Simulation summary

orthorhombic Ba2MgPd2Al (space group Ibam, #72)
functional: r2SCAN+rVV10
states at the Fermi level: 0.67 per eV per atom

orthorhombic Ba3Au2In3 (space group Cmcm, #63)
functional: r2SCAN
states at the Fermi level: 0.65 per eV per atom